{"compound": "Na2NbO4Tl", "space_group": "I-42m", "method": "hybrid DFT (HSE06)", "lattice constant a [Å]": 5.875, "c-axis length [Å]": 7.857, "crystal density [g cm⁻³]": 4.987, "mean nearest-neighbor separation [Å]": 2.093}